DFT results

- Fe₂PtNi [Cmmm], -3% uniaxial strain along [001]: LAK density of states within about 0.2 eV of the Fermi level 0.552 states/eV per atom, mean Fermi velocity 5.213 10⁵ m/s, spin polarisation near the Fermi level -52.57 %, largest spin moment on one atom 3.118 μB
- La₂YCu₃O₆ [C2/m]: HSE computed band gap 3.8 eV
- PtCu [P4mm]: r²SCAN density of states within about 0.2 eV of the Fermi level 0.673 states/eV per atom
- MgNiCr₄O₈ [F4̄3m]: rSCAN (remark: doubtful: it includes the strain energy of another functional's geometry) formation energy -2.3 eV per atom